{"formula": "F-terminated m-ZrO2(-111) (18.0 F nm⁻²)", "case": "reaction Zr* + 4 F* + 3 SiBr4(g) → Zr vacancy + ZrFBr3(g) + 3 SiFBr3(g) at a top Zr atom (originally bonded to 6 F; already out on the surface, 6.4 Å from its lattice site), on a reconstructed surface, cell area 1.33 nm²", "xc": "rev-vdW-DF2//r2SCAN+rVV10", "remark": "r2SCAN+rVV10 missed its lab check on which materials etch; the surface has many rebuilt forms, and lower ones may exist; the surface is metastable, as it has a lower form", "overall reaction energy per removed atom [eV]": 1.23}
{"formula": "GaF3(01-12), fivefold site", "case": "reaction Ga* + 3 F* + CF3COOH(g) → Ga vacancy + GaF2(CF3COO)(g) + HF(g) at a top Ga atom (originally bonded to 5 F), surface unit cell of 2.01 nm²", "xc": "RPBE//r2SCAN+rVV10", "remark": "r2SCAN+rVV10 missed its lab check on which materials etch", "overall reaction energy per removed atom [eV]": 2.13}